Simulation summary

BaCrP2O7 (P-1, no. 2)
functional: r²SCAN+U
modulus of rigidity: 24.8 GPa
Young's modulus of elasticity: 65.5 GPa
ν: 0.32
ρ: 4.15 g cm⁻³
bulk modulus: 48.2 GPa
universal anisotropy index A^U: 4.9

YTi6Ge4 (R-3m, no. 166)
functional: r²SCAN
modulus of rigidity: 66.0 GPa
Young's modulus of elasticity: 166 GPa
ν: 0.26
ρ: 5.76 g cm⁻³
bulk modulus: 114 GPa
universal anisotropy index A^U: 0.58

SrAg2GaSi (I4mm, no. 107)
functional: r²SCAN
modulus of rigidity: 34.6 GPa
Young's modulus of elasticity: 89.1 GPa
ν: 0.29
ρ: 6.36 g cm⁻³
bulk modulus: 70.0 GPa
universal anisotropy index A^U: 0.47

Ta3Mo (P21/m, no. 11)
functional: r²SCAN
modulus of rigidity: 74.5 GPa
Young's modulus of elasticity: 200 GPa
ν: 0.35
ρ: 15.3 g cm⁻³
bulk modulus: 217 GPa
universal anisotropy index A^U: 0.22

Hf6MnAs2 (P-62m, no. 189)
functional: r²SCAN
modulus of rigidity: 71.0 GPa
Young's modulus of elasticity: 180 GPa
ν: 0.27
ρ: 12.4 g cm⁻³
bulk modulus: 129 GPa
universal anisotropy index A^U: 0.54

C15H14Cl2CuN6O2 (P-1, no. 2)
functional: r²SCAN+rVV10
modulus of rigidity: 5.3 GPa
Young's modulus of elasticity: 14.2 GPa
ν: 0.34
ρ: 1.76 g cm⁻³
bulk modulus: 12.3 GPa
universal anisotropy index A^U: 2.7

DyReB4 (Pbam, no. 55)
functional: r²SCAN
modulus of rigidity: 206 GPa
Young's modulus of elasticity: 481 GPa
ν: 0.17
ρ: 10.5 g cm⁻³
bulk modulus: 242 GPa
universal anisotropy index A^U: 0.02

Mg3IrPd2In3 (P-62m)
functional: r²SCAN
modulus of rigidity: 31.7 GPa
Young's modulus of elasticity: 85.3 GPa
ν: 0.35
ρ: 8.21 g cm⁻³
bulk modulus: 84.0 GPa
universal anisotropy index A^U: 0.98